Relaxed structures from a DFT study of Cl on C's site at the C core of the basal 90° Shockley partial in SiC (P63mc)

They can include metastable forms and reference structures, such as a clean host or a free molecule. Learned potentials proposed many of the starting structures, and made any amorphous part.

The defect in the dipole's cell (C447ClSi448, charge +1), relaxed in r2SCAN:
896
Lattice="19.5304 -20.1947 -1.4829 17.7455 20.1947 1.5496 0 0 12.3107" pbc="T T T"
C 7.003 -2.992 -0.083
Si 5.3 -2.305 -0.11
C 19.092 -17.97 -0.039
Si 20.882 -17.341 -0.042
C 15.685 -15.424 -0.018
C 20.977 -15.449 -0.015
Si 17.457 -14.8 -0.013
Si 22.765 -14.82 -0.008
C 17.496 -12.907 0.011
C 22.812 -12.918 0.021
Si 15.734 -12.276 0.012
Si 21.036 -12.283 0.018
Si 26.386 -12.307 0.046
C 10.429 -10.416 0.024
C 15.735 -10.396 0.032
C 21.05 -10.389 0.039
Si 13.963 -9.78 0.033
Si 19.27 -9.759 0.04
Si 24.617 -9.743 0.049
C 8.648 -7.954 0.004
Si 10.422 -7.365 0.038
C 31.811 -5.316 0.026
Si 6.932 -4.878 -0.033
Si 28.178 -4.574 0.036
C 33.733 -2.812 -0.011
C 28.168 -2.602 0
Si 31.964 -2.149 -0.025
C 26.4 -10.395 0.053
C 13.941 -7.9 0.052
C 19.25 -7.862 0.061
C 24.616 -7.829 0.066
C 29.973 -7.824 0.053
Si 15.697 -7.26 0.061
Si 21.022 -7.229 0.067
Si 26.399 -7.175 0.067
C 10.415 -5.513 0.064
C 15.646 -5.375 0.087
C 20.968 -5.338 0.089
C 26.383 -5.255 0.081
Si 12.143 -4.824 0.086
Si 17.395 -4.728 0.093
Si 22.738 -4.692 0.096
C 12.086 -2.935 0.135
C 17.281 -2.835 0.118
C 22.622 -2.799 0.127
Si 15.489 -2.221 0.128
Si 20.796 -2.187 0.122
Si 26.225 -2.075 0.133
C 20.58 -0.304 0.142
Si 18.777 0.323 0.133
Si 10.326 -2.415 0.162
C 15.264 -0.334 0.157
Si 13.447 0.277 0.203
Si 24.049 0.369 0.197
C 25.842 -0.221 0.302
C 9.897 -0.57 0.461
C 8.311 -0.574 1.094
C 29.618 -0.195 1.301
C 4.427 -2.887 1.448
Si 2.701 -2.219 1.446
C 2.928 -0.318 1.402
Si 4.745 0.281 1.364
Si 31.407 0.386 1.422
C 4.915 2.184 1.434
Si 18.233 -17.331 1.501
C 23.646 -15.463 1.531
C 18.322 -15.44 1.522
Si 14.829 -14.777 1.525
Si 20.102 -14.808 1.528
C 14.855 -12.894 1.547
Si 13.091 -12.273 1.55
Si 7.767 -7.36 1.538
C 7.781 -5.5 1.522
C 30.997 -2.759 1.527
Si 7.893 -2.429 1.459
Si 34.664 -2.185 1.521
Si 29.206 -2.051 1.499
C 34.875 -0.292 1.484
Si 36.675 0.334 1.494
C 31.582 2.274 1.495
Si 33.353 2.882 1.507
Si 28.165 3.02 1.524
C 6.815 4.711 1.508
C 28.178 4.868 1.54
Si 29.947 5.45 1.537
Si 10.431 10.443 1.546
C 15.8 12.311 1.53
C 21.098 12.28 1.533
Si 17.583 12.93 1.526
Si 22.869 12.877 1.533
Si 12.242 12.977 1.529
C 17.641 14.823 1.503
C 22.904 14.758 1.508
Si 19.429 15.447 1.497
Si 14.096 15.486 1.501
C 19.549 17.346 1.464
Si 17.803 17.995 1.465
C 20.147 -12.91 1.552
C 25.484 -12.93 1.582
Si 18.379 -12.281 1.553
Si 23.703 -12.285 1.568
C 13.088 -10.406 1.567
C 18.387 -10.392 1.575
C 23.723 -10.384 1.584
Si 11.314 -9.81 1.566
Si 16.612 -9.765 1.576
Si 21.939 -9.751 1.583
Si 27.291 -9.742 1.596
C 11.303 -7.947 1.578
C 16.588 -7.874 1.597
C 21.927 -7.848 1.603
C 27.296 -7.817 1.602
Si 13.055 -7.301 1.593
Si 18.352 -7.242 1.603
Si 23.706 -7.207 1.608
Si 29.079 -7.168 1.59
C 13.021 -5.425 1.621
C 18.296 -5.354 1.627
C 23.665 -5.309 1.629
C 29.092 -5.235 1.577
Si 9.546 -4.929 1.604
Si 14.756 -4.755 1.631
Si 20.055 -4.713 1.633
Si 30.922 -4.658 1.562
Si 25.445 -4.644 1.632
C 21.253 2.229 1.649
C 26.43 2.389 1.638
Si 17.716 2.839 1.646
Si 22.991 2.876 1.647
C 12.265 4.685 1.618
C 17.624 4.727 1.616
C 22.924 4.76 1.612
Si 8.641 5.303 1.581
Si 14.048 5.344 1.613
Si 19.389 5.365 1.61
Si 24.666 5.429 1.596
C 8.639 7.221 1.559
C 14.002 7.247 1.583
C 19.344 7.258 1.585
C 24.645 7.3 1.577
C 29.954 7.32 1.558
Si 12.216 7.877 1.578
Si 17.565 7.881 1.581
Si 22.872 7.892 1.58
Si 28.18 7.919 1.562
C 12.21 9.784 1.554
C 17.553 9.771 1.558
C 22.857 9.764 1.562
Si 15.779 10.41 1.553
Si 21.089 10.393 1.556
Si 26.398 10.375 1.565
C 9.563 -3.095 1.669
C 14.656 -2.86 1.664
C 19.936 -2.821 1.658
C 25.351 -2.746 1.669
Si 12.877 -2.266 1.685
Si 18.131 -2.202 1.659
Si 23.488 -2.157 1.67
C 17.926 -0.316 1.674
C 23.221 -0.279 1.723
Si 16.118 0.309 1.688
Si 21.423 0.338 1.685
C 10.584 2.094 1.705
C 15.953 2.203 1.659
Si 12.383 2.786 1.682
Si 6.602 2.905 1.743
C 12.589 -0.378 1.768
Si 10.735 0.173 1.902
Si 26.623 0.544 1.883
Si 7.471 0.197 2.745
Si 28.831 0.548 2.805
C 5.613 -0.364 2.867
C 19.089 -17.97 3.036
Si 20.879 -17.341 3.041
Si 6.931 -4.865 3.047
C 7.005 -2.988 2.997
Si 5.325 -2.264 2.973
C 32.233 -0.263 2.974
Si 2.062 0.321 2.955
Si 34.029 0.35 3.018
C 7.689 2.103 2.991
C 2.222 2.214 2.978
C 34.197 2.24 3.044
C 29.006 2.394 3.041
Si 4.018 2.838 2.998
Si 30.763 2.943 3.042
C 14.974 14.841 3.043
C 20.285 14.803 3.042
Si 22.062 15.408 3.041
Si 16.774 15.465 3.038
C 16.891 17.363 3.01
C 15.684 -15.424 3.059
C 20.973 -15.448 3.062
Si 17.455 -14.8 3.064
Si 22.761 -14.818 3.077
C 17.496 -12.907 3.088
C 22.809 -12.915 3.099
Si 15.734 -12.276 3.09
Si 21.035 -12.282 3.097
Si 26.387 -12.301 3.13
C 10.429 -10.417 3.101
C 15.735 -10.396 3.11
C 21.05 -10.388 3.117
C 26.4 -10.389 3.131
Si 13.963 -9.78 3.111
Si 19.27 -9.758 3.118
Si 24.617 -9.741 3.128
C 8.649 -7.954 3.083
C 13.941 -7.9 3.13
C 19.249 -7.862 3.139
C 24.615 -7.827 3.143
C 29.973 -7.823 3.13
Si 10.422 -7.362 3.116
Si 15.697 -7.26 3.139
Si 21.022 -7.229 3.145
Si 26.399 -7.174 3.145
C 10.414 -5.51 3.142
C 31.811 -5.316 3.104
Si 28.178 -4.574 3.114
C 33.733 -2.811 3.067
C 28.168 -2.602 3.078
Si 31.964 -2.149 3.052
C 9.536 4.631 3.13
C 25.547 4.831 3.136
C 30.809 4.816 3.07
Si 11.338 5.307 3.145
Si 5.909 5.365 3.062
Si 22.036 5.381 3.147
Si 27.301 5.465 3.09
C 11.315 7.225 3.115
C 16.678 7.254 3.124
C 21.999 7.266 3.122
C 27.296 7.326 3.099
Si 9.534 7.873 3.102
Si 14.894 7.878 3.12
Si 20.224 7.882 3.12
Si 25.521 7.91 3.112
C 9.538 9.791 3.085
C 14.885 9.775 3.096
C 20.209 9.766 3.099
C 25.512 9.772 3.105
Si 13.108 10.422 3.091
Si 18.44 10.403 3.093
Si 23.738 10.381 3.098
C 13.127 12.331 3.071
C 18.456 12.298 3.069
C 23.739 12.256 3.078
Si 14.92 12.946 3.066
Si 20.231 12.913 3.067
C 15.645 -5.375 3.165
C 20.968 -5.338 3.167
C 26.383 -5.255 3.159
Si 12.142 -4.823 3.164
Si 17.395 -4.728 3.171
Si 22.738 -4.692 3.174
C 12.087 -2.934 3.213
C 17.28 -2.835 3.196
C 22.622 -2.799 3.205
Si 10.326 -2.412 3.239
Si 15.488 -2.221 3.207
Si 20.796 -2.187 3.2
Si 26.225 -2.075 3.211
C 15.263 -0.334 3.235
C 20.58 -0.304 3.22
Si 18.777 0.322 3.211
C 13.278 2.171 3.224
C 18.614 2.215 3.189
C 23.869 2.259 3.192
Si 9.563 2.709 3.17
Si 15.049 2.822 3.198
Si 20.365 2.851 3.183
Si 25.571 2.969 3.175
C 14.952 4.712 3.157
C 20.282 4.737 3.154
Si 16.725 5.356 3.151
Si 13.444 0.276 3.285
Si 24.049 0.369 3.275
C 25.842 -0.221 3.38
C 9.901 -0.57 3.527
C 8.309 -0.558 4.165
C 29.618 -0.195 4.378
Si 4.746 0.292 4.444
C 4.432 -2.879 4.52
Si 7.89 -2.394 4.52
Si 2.705 -2.216 4.524
C 2.925 -0.319 4.482
Si 31.407 0.386 4.499
C 4.925 2.184 4.505
C 19.549 17.348 4.542
Si 17.803 17.995 4.543
C 18.002 19.891 4.514
Si 18.23 -17.331 4.578
C 23.65 -15.468 4.606
C 18.318 -15.44 4.599
Si 14.83 -14.777 4.603
Si 20.097 -14.81 4.604
C 14.856 -12.894 4.625
C 20.145 -12.91 4.63
Si 13.091 -12.273 4.627
Si 18.378 -12.281 4.631
Si 23.706 -12.284 4.644
C 13.088 -10.406 4.645
Si 11.314 -9.809 4.643
Si 7.768 -7.357 4.615
C 7.781 -5.499 4.597
Si 30.922 -4.658 4.64
C 30.996 -2.759 4.605
Si 34.664 -2.185 4.599
Si 29.206 -2.05 4.576
C 34.874 -0.292 4.561
Si 36.674 0.334 4.572
C 31.581 2.274 4.572
Si 6.76 2.778 4.559
Si 33.352 2.882 4.584
Si 28.165 3.02 4.602
C 6.817 4.684 4.574
C 28.178 4.868 4.617
Si 29.947 5.45 4.614
C 8.636 7.224 4.638
C 29.954 7.32 4.635
Si 28.18 7.919 4.64
C 12.209 9.78 4.631
C 17.553 9.771 4.636
C 22.857 9.765 4.64
Si 10.431 10.443 4.624
Si 15.779 10.41 4.631
Si 21.09 10.394 4.634
Si 26.398 10.376 4.643
C 15.8 12.311 4.608
C 21.099 12.281 4.61
Si 17.583 12.931 4.604
Si 22.87 12.879 4.612
Si 12.242 12.977 4.607
C 17.642 14.824 4.581
C 22.906 14.758 4.587
Si 19.43 15.449 4.576
Si 14.096 15.486 4.579
C 25.482 -12.933 4.653
C 18.386 -10.392 4.652
C 23.723 -10.382 4.661
Si 16.612 -9.764 4.654
Si 21.939 -9.75 4.661
Si 27.292 -9.741 4.674
C 11.303 -7.946 4.655
C 16.588 -7.874 4.675
C 21.927 -7.848 4.68
C 27.296 -7.816 4.68
Si 13.055 -7.3 4.671
Si 18.352 -7.242 4.681
Si 23.706 -7.207 4.686
Si 29.079 -7.168 4.668
C 13.02 -5.425 4.699
C 18.295 -5.354 4.705
C 23.665 -5.309 4.706
C 29.092 -5.235 4.654
Si 9.543 -4.921 4.681
Si 14.755 -4.754 4.709
Si 20.055 -4.713 4.711
Si 25.445 -4.644 4.71
C 9.557 -3.086 4.746
C 14.654 -2.859 4.742
C 19.936 -2.82 4.736
C 25.351 -2.746 4.747
Si 18.13 -2.202 4.737
Si 23.488 -2.157 4.748
C 10.514 2.087 4.741
C 15.954 2.202 4.738
C 21.254 2.229 4.727
C 26.43 2.389 4.716
Si 12.316 2.773 4.74
Si 17.715 2.838 4.725
Si 22.992 2.876 4.725
C 12.247 4.674 4.689
C 17.624 4.726 4.694
C 22.925 4.76 4.689
Si 8.626 5.297 4.655
Si 14.033 5.335 4.687
Si 19.388 5.365 4.688
Si 24.667 5.43 4.674
C 13.997 7.241 4.66
C 19.344 7.258 4.663
C 24.645 7.3 4.655
Si 12.21 7.869 4.654
Si 17.565 7.881 4.659
Si 22.872 7.892 4.657
Si 12.873 -2.262 4.763
C 12.58 -0.377 4.846
C 17.925 -0.317 4.752
C 23.221 -0.279 4.8
Si 16.116 0.308 4.766
Si 21.423 0.338 4.762
Si 10.71 0.186 4.974
Si 26.623 0.544 4.961
Si 7.483 0.212 5.821
C 5.619 -0.367 5.942
Si 28.831 0.548 5.882
Si 5.329 -2.259 6.045
Si 2.061 0.323 6.031
C 2.219 2.215 6.05
Si 4.028 2.825 6.047
C 19.085 -17.97 6.111
Si 20.876 -17.342 6.11
C 15.685 -15.425 6.138
C 20.969 -15.449 6.135
Si 17.457 -14.801 6.143
Si 22.756 -14.815 6.146
Si 6.932 -4.861 6.119
C 7.008 -2.985 6.065
C 33.732 -2.811 6.144
Si 31.963 -2.149 6.13
C 32.232 -0.263 6.051
Si 34.029 0.35 6.095
C 7.676 2.108 6.057
C 34.195 2.239 6.12
C 29.006 2.394 6.119
Si 30.764 2.943 6.12
C 30.81 4.816 6.148
Si 5.926 5.351 6.111
C 13.127 12.33 6.148
C 18.457 12.299 6.147
Si 14.919 12.946 6.143
Si 20.233 12.915 6.145
C 14.974 14.841 6.121
C 20.286 14.805 6.119
Si 22.065 15.416 6.116
Si 16.774 15.465 6.115
C 16.891 17.363 6.087
C 17.497 -12.907 6.166
C 22.808 -12.913 6.173
Si 15.734 -12.276 6.168
Si 21.036 -12.282 6.173
Si 26.384 -12.309 6.204
C 10.429 -10.417 6.179
C 15.735 -10.396 6.188
C 21.049 -10.387 6.195
C 26.399 -10.392 6.207
Si 13.963 -9.78 6.188
Si 19.27 -9.758 6.196
Si 24.618 -9.743 6.205
C 8.649 -7.955 6.159
C 13.942 -7.9 6.207
C 19.249 -7.862 6.217
C 24.615 -7.828 6.221
C 29.973 -7.823 6.208
Si 10.421 -7.36 6.193
Si 15.697 -7.26 6.217
Si 21.022 -7.229 6.223
Si 26.399 -7.175 6.223
C 10.412 -5.508 6.218
C 15.645 -5.375 6.243
C 20.968 -5.338 6.245
C 26.383 -5.255 6.237
C 31.811 -5.316 6.181
Si 12.141 -4.822 6.242
Si 17.394 -4.728 6.248
Si 28.178 -4.574 6.192
C 28.168 -2.602 6.156
Si 9.539 2.697 6.234
C 9.536 4.628 6.202
C 14.943 4.71 6.232
C 20.282 4.737 6.231
C 25.547 4.831 6.214
Si 11.327 5.299 6.218
Si 16.719 5.354 6.226
Si 22.036 5.381 6.224
Si 27.302 5.465 6.168
C 11.314 7.221 6.192
C 16.676 7.252 6.201
C 21.999 7.266 6.2
C 27.296 7.326 6.177
Si 9.533 7.872 6.178
Si 14.891 7.875 6.195
Si 20.224 7.882 6.197
Si 25.521 7.91 6.19
C 9.538 9.792 6.163
C 14.884 9.773 6.173
C 20.209 9.766 6.176
C 25.512 9.771 6.183
Si 13.107 10.419 6.167
Si 18.44 10.403 6.17
Si 23.739 10.382 6.176
C 23.74 12.256 6.156
Si 22.738 -4.692 6.252
C 12.085 -2.934 6.291
C 17.279 -2.835 6.274
C 22.622 -2.799 6.282
Si 10.324 -2.41 6.315
Si 15.486 -2.22 6.284
Si 20.796 -2.187 6.277
Si 26.225 -2.075 6.288
C 15.259 -0.333 6.312
C 20.58 -0.304 6.297
Si 18.777 0.322 6.288
C 13.254 2.17 6.286
C 18.615 2.214 6.266
C 23.869 2.259 6.27
Si 15.032 2.819 6.268
Si 20.366 2.851 6.261
Si 25.572 2.969 6.253
Si 13.434 0.278 6.359
Si 24.049 0.369 6.353
C 25.842 -0.221 6.457
C 9.896 -0.575 6.611
C 8.306 -0.564 7.246
C 29.618 -0.195 7.456
Si 4.74 0.291 7.501
C 4.429 -2.881 7.594
Si 7.887 -2.4 7.586
Si 2.703 -2.217 7.599
C 2.921 -0.323 7.559
C 34.873 -0.292 7.638
Si 36.672 0.334 7.649
Si 31.407 0.386 7.577
C 4.905 2.168 7.559
Si 6.733 2.799 7.616
C 6.833 4.706 7.62
C 19.549 17.347 7.618
Si 17.803 17.995 7.62
C 17.999 19.891 7.592
Si 18.234 -17.333 7.656
C 23.622 -15.453 7.677
C 18.322 -15.441 7.678
Si 14.83 -14.777 7.681
Si 20.103 -14.81 7.682
C 14.856 -12.894 7.703
C 20.148 -12.911 7.708
C 25.482 -12.943 7.727
Si 13.091 -12.273 7.705
Si 18.38 -12.282 7.709
Si 23.71 -12.291 7.72
C 13.088 -10.406 7.723
C 18.387 -10.393 7.73
C 23.723 -10.385 7.739
Si 11.314 -9.81 7.72
Si 16.613 -9.765 7.731
Si 21.94 -9.752 7.738
C 11.303 -7.946 7.731
Si 7.768 -7.36 7.69
Si 13.055 -7.301 7.748
Si 29.079 -7.168 7.746
C 7.78 -5.502 7.671
C 29.092 -5.235 7.732
Si 30.922 -4.659 7.717
C 30.997 -2.759 7.683
Si 34.663 -2.185 7.676
Si 29.206 -2.051 7.654
C 31.582 2.274 7.651
Si 33.353 2.882 7.663
Si 28.165 3.02 7.679
C 28.179 4.868 7.695
Si 8.626 5.3 7.712
Si 29.948 5.45 7.692
C 8.639 7.226 7.716
C 13.997 7.241 7.737
C 19.344 7.257 7.739
C 24.645 7.3 7.733
C 29.954 7.32 7.713
Si 12.209 7.868 7.728
Si 17.564 7.88 7.735
Si 22.872 7.892 7.735
Si 28.181 7.919 7.717
C 12.208 9.779 7.708
C 17.552 9.771 7.713
C 22.857 9.764 7.717
Si 10.431 10.442 7.701
Si 15.779 10.409 7.707
Si 21.09 10.394 7.711
Si 26.399 10.375 7.72
C 15.8 12.31 7.685
C 21.099 12.281 7.688
Si 17.583 12.931 7.681
Si 22.87 12.881 7.688
Si 12.241 12.977 7.684
C 17.641 14.824 7.658
C 22.907 14.76 7.663
Si 19.429 15.449 7.652
Si 14.096 15.486 7.656
Si 27.291 -9.744 7.751
C 16.588 -7.874 7.752
C 21.927 -7.848 7.758
C 27.296 -7.817 7.758
Si 18.352 -7.242 7.759
Si 23.706 -7.208 7.763
C 13.02 -5.425 7.776
C 18.295 -5.354 7.783
C 23.665 -5.309 7.784
Si 9.543 -4.923 7.757
Si 14.755 -4.754 7.786
Si 20.055 -4.713 7.788
Si 25.445 -4.645 7.787
C 9.556 -3.088 7.826
C 14.654 -2.859 7.82
C 19.936 -2.82 7.813
C 25.351 -2.746 7.825
Si 12.873 -2.263 7.839
Si 18.13 -2.202 7.814
Si 23.488 -2.157 7.826
C 17.924 -0.316 7.829
Si 16.115 0.308 7.841
Si 21.423 0.338 7.84
C 10.517 2.084 7.819
C 15.95 2.202 7.808
C 21.254 2.229 7.804
C 26.431 2.389 7.794
Si 12.313 2.773 7.808
Si 17.713 2.838 7.798
Si 22.992 2.876 7.802
C 12.244 4.673 7.767
C 17.623 4.726 7.769
C 22.925 4.76 7.767
Si 14.03 5.334 7.764
Si 19.387 5.365 7.764
Si 24.667 5.43 7.752
C 12.579 -0.378 7.925
C 23.221 -0.279 7.878
Si 10.71 0.185 8.049
Si 26.623 0.544 8.039
Si 7.483 0.199 8.872
C 5.612 -0.364 9.018
Si 28.831 0.548 8.96
C 6.996 -3.001 9.129
Si 5.32 -2.263 9.117
C 32.233 -0.263 9.13
Si 2.054 0.325 9.101
C 7.723 2.072 9.104
C 2.211 2.214 9.119
Si 4.033 2.842 9.102
C 19.092 -17.971 9.193
Si 20.886 -17.343 9.187
C 20.974 -15.451 9.219
C 15.685 -15.425 9.215
Si 17.457 -14.801 9.22
Si 22.759 -14.819 9.219
C 17.497 -12.907 9.244
Si 15.735 -12.276 9.245
C 8.649 -7.955 9.237
Si 6.926 -4.876 9.189
C 33.732 -2.812 9.222
C 28.168 -2.602 9.234
Si 31.964 -2.149 9.207
Si 34.029 0.349 9.173
C 34.197 2.239 9.199
C 29.006 2.394 9.196
Si 30.764 2.943 9.198
C 30.81 4.816 9.225
Si 5.911 5.315 9.163
Si 27.302 5.465 9.245
C 9.538 9.791 9.241
C 14.885 9.774 9.249
Si 13.108 10.421 9.242
Si 18.44 10.403 9.247
C 13.127 12.33 9.225
C 18.456 12.298 9.224
C 23.739 12.255 9.232
Si 14.919 12.946 9.22
Si 20.232 12.914 9.221
C 14.973 14.841 9.198
C 20.285 14.804 9.196
Si 22.063 15.415 9.19
Si 16.774 15.465 9.192
C 16.89 17.362 9.164
C 22.811 -12.916 9.256
Si 21.037 -12.283 9.252
Si 26.384 -12.316 9.273
C 10.429 -10.417 9.256
C 15.735 -10.396 9.266
C 21.05 -10.389 9.273
C 26.399 -10.397 9.286
Si 13.963 -9.78 9.266
Si 19.271 -9.759 9.273
Si 24.618 -9.745 9.281
C 13.941 -7.9 9.285
C 19.25 -7.862 9.294
C 24.616 -7.829 9.298
C 29.973 -7.823 9.286
Si 10.422 -7.363 9.269
Si 15.697 -7.26 9.294
Si 21.022 -7.229 9.3
Si 26.399 -7.176 9.3
C 10.414 -5.511 9.294
C 15.645 -5.375 9.32
C 20.968 -5.338 9.322
C 26.383 -5.256 9.315
C 31.811 -5.316 9.259
Si 12.143 -4.825 9.319
Si 17.394 -4.728 9.326
Si 22.738 -4.692 9.33
Si 28.178 -4.574 9.269
C 18.613 2.215 9.342
C 23.869 2.259 9.348
Si 9.547 2.699 9.3
Si 15.042 2.821 9.34
Si 20.365 2.851 9.338
Si 25.572 2.969 9.331
C 9.531 4.626 9.282
C 14.948 4.711 9.307
C 20.281 4.737 9.308
C 25.547 4.831 9.291
Si 11.33 5.302 9.293
Si 16.722 5.356 9.302
Si 22.036 5.38 9.302
C 11.315 7.223 9.271
C 16.677 7.253 9.278
C 21.999 7.266 9.277
C 27.296 7.326 9.254
Si 9.534 7.872 9.253
Si 14.893 7.877 9.271
Si 20.224 7.882 9.274
Si 25.521 7.91 9.267
C 20.208 9.766 9.253
C 25.512 9.771 9.26
Si 23.739 10.381 9.253
C 12.089 -2.936 9.369
C 17.28 -2.835 9.351
C 22.622 -2.799 9.36
Si 10.33 -2.418 9.391
Si 15.487 -2.22 9.361
Si 20.796 -2.187 9.355
Si 26.225 -2.075 9.366
C 15.261 -0.334 9.39
C 20.58 -0.304 9.375
Si 13.44 0.277 9.432
Si 18.777 0.322 9.365
Si 24.049 0.369 9.43
C 13.268 2.171 9.353
C 25.842 -0.221 9.535
C 9.898 -0.582 9.706
Si 6.441 2.972 10.133
C 8.319 -0.6 10.285
C 29.618 -0.195 10.534
Si 7.884 -2.48 10.644
C 2.914 -0.327 10.633
Si 4.722 0.28 10.575
Si 18.235 -17.332 10.734
C 7.779 -5.5 10.75
C 4.424 -2.891 10.667
Si 2.697 -2.221 10.674
Si 29.206 -2.051 10.732
C 34.874 -0.292 10.717
Si 36.675 0.334 10.726
Si 31.407 0.386 10.655
C 4.847 2.151 10.662
C 31.582 2.274 10.728
Si 33.354 2.882 10.741
C 6.826 4.707 10.737
C 17.64 14.822 10.735
C 22.902 14.753 10.738
Si 19.428 15.447 10.728
Si 14.096 15.486 10.734
C 19.546 17.343 10.694
Si 17.802 17.994 10.697
C 17.997 19.889 10.669
C 23.652 -15.472 10.759
C 18.322 -15.441 10.757
Si 14.83 -14.777 10.758
Si 20.102 -14.811 10.76
C 14.856 -12.894 10.78
C 20.148 -12.912 10.786
C 25.485 -12.943 10.812
Si 13.091 -12.273 10.783
Si 18.38 -12.282 10.787
Si 23.707 -12.288 10.799
C 13.088 -10.406 10.8
C 18.387 -10.393 10.808
C 23.724 -10.386 10.817
Si 11.314 -9.81 10.798
Si 16.613 -9.765 10.809
Si 21.94 -9.752 10.816
Si 27.291 -9.745 10.827
C 11.303 -7.947 10.81
C 16.588 -7.875 10.83
C 21.927 -7.849 10.836
C 27.296 -7.818 10.835
Si 7.767 -7.361 10.769
Si 13.056 -7.301 10.826
Si 18.352 -7.243 10.836
Si 23.706 -7.208 10.841
Si 29.079 -7.168 10.823
C 29.092 -5.235 10.81
Si 9.548 -4.936 10.835
Si 30.922 -4.659 10.795
C 30.997 -2.759 10.76
Si 34.664 -2.185 10.754
Si 28.165 3.02 10.757
C 12.26 4.681 10.842
C 17.624 4.727 10.847
C 22.924 4.76 10.844
C 28.178 4.868 10.773
Si 8.629 5.294 10.795
Si 14.044 5.341 10.838
Si 19.388 5.365 10.842
Si 24.666 5.429 10.829
Si 29.947 5.45 10.77
C 8.64 7.218 10.793
C 14.001 7.245 10.815
C 19.344 7.258 10.817
C 24.645 7.3 10.81
C 29.954 7.32 10.791
Si 12.215 7.876 10.802
Si 17.565 7.881 10.813
Si 22.871 7.891 10.812
Si 28.181 7.919 10.795
C 12.21 9.783 10.785
C 17.552 9.771 10.79
C 22.857 9.764 10.795
Si 10.431 10.443 10.778
Si 15.779 10.41 10.784
Si 21.089 10.393 10.789
Si 26.398 10.375 10.798
C 15.799 12.31 10.763
C 21.097 12.279 10.765
Si 17.582 12.93 10.759
Si 22.868 12.876 10.765
Si 12.242 12.977 10.761
C 13.021 -5.425 10.854
C 18.295 -5.355 10.86
C 23.665 -5.31 10.862
Si 14.756 -4.755 10.864
Si 20.055 -4.713 10.866
Si 25.445 -4.645 10.865
C 9.562 -3.1 10.902
C 14.656 -2.86 10.898
C 19.936 -2.821 10.891
C 25.351 -2.746 10.902
Si 12.877 -2.265 10.918
Si 18.13 -2.202 10.891
Si 23.488 -2.157 10.903
C 17.925 -0.316 10.906
Si 16.117 0.309 10.919
Si 21.423 0.338 10.917
C 10.558 2.09 10.891
C 15.951 2.202 10.887
C 21.253 2.229 10.882
C 26.43 2.389 10.872
Si 12.365 2.782 10.877
Si 17.715 2.838 10.876
Si 22.991 2.876 10.88
C 12.586 -0.377 11.003
C 23.221 -0.279 10.956
Si 10.73 0.178 11.138
Si 26.623 0.544 11.116
Si 7.428 -0.192 11.895
Si 28.831 0.548 12.038
C 5.587 -0.405 12.085
C 32.233 -0.263 12.207
Si 2.062 0.323 12.182
Cl 7.749 2.11 12.208
C 2.223 2.215 12.212
Si 4.024 2.829 12.2
C 16.891 17.362 12.243
Si 34.03 0.349 12.251
C 34.198 2.239 12.277
C 29.006 2.394 12.274
Si 30.764 2.943 12.275
C 30.81 4.816 12.303
Si 5.92 5.342 12.258
Si 27.301 5.465 12.323
C 11.325 7.238 12.349
C 27.296 7.326 12.332
Si 9.535 7.872 12.329
Si 25.521 7.91 12.345
C 9.539 9.79 12.318
C 14.885 9.776 12.328
C 20.208 9.766 12.331
C 25.512 9.771 12.338
Si 13.109 10.422 12.322
Si 18.439 10.402 12.326
Si 23.738 10.38 12.331
C 13.127 12.331 12.303
C 18.456 12.298 12.302
C 23.739 12.255 12.31
Si 14.919 12.946 12.298
Si 20.231 12.912 12.299
C 14.974 14.841 12.276
C 20.283 14.802 12.274
Si 22.061 15.406 12.266
Si 16.774 15.464 12.27
C 13.273 2.173 12.443
C 18.613 2.215 12.42
C 23.869 2.259 12.425
Si 9.96 2.843 12.441
Si 15.048 2.823 12.424
Si 20.365 2.851 12.416
Si 25.571 2.969 12.409
C 9.572 4.657 12.369
C 14.951 4.714 12.387
C 20.281 4.737 12.386
C 25.547 4.831 12.369
Si 11.376 5.336 12.374
Si 16.725 5.357 12.382
Si 22.036 5.38 12.379
C 16.679 7.254 12.356
C 21.999 7.266 12.355
Si 14.895 7.879 12.35
Si 20.224 7.882 12.353
C 18.001 19.89 13.749
